Calculations on Ti$_2$ZrNb$_2$N$_5$ (Cm) with DFT (PBE) yield a ΔE$_f$ of -1.44 eV/atom.